With r2SCAN-D4//ωB97X-D3(BJ), we obtain for gaseous ZnCl(OCH2CF3) (name: chloro(2,2,2-trifluoroethoxo)zinc) (remark: not checked against measurements) a vertical ionization energy of 10.13 eV, an adiabatic ionization energy of 9.98 eV, an adiabatic electron affinity of 1.20 eV and an anion vertical detachment energy of 2.76 eV.